Computed values

HSE06 gives In3AlP3Sb (space group Cm) (on the lattice of Ga3AlP3Sb) an average distance from each atom to its closest neighbor of 2.379 Å and an average nearest-neighbor distance at the 4-coordinate In site of 2.500 Å.
PET-MAD-S 1.6 (machine-learned potential) predicts that KRbNaInF6 (space group F-43m, No. 216) (remark: doubtful: the cell and its end members may not have kept one structure) has a ΔH_mix relative to Rb2NaInF6 (Fm-3m) and K2NaInF6 (Fm-3m) of 1.223 meV atom⁻¹.